Calculated properties

- monoclinic ZrO2 [P21/c], Ga on Zr's site next to Ta on Zr's site, charge +1, spin 1/2, about C1 symmetry, nucleus: Zr with 7 O at 2.04 to 2.30 Å, 2.3 Å from the atom with the most spin: PBEsol on HSE06 geometries (remark: a lower, rearranged state exists; the isotropic part is numerically unsure by about 3 MHz; the isotropic part lacks core polarization) isotropic ⁹¹Zr hyperfine coupling a 6.73 MHz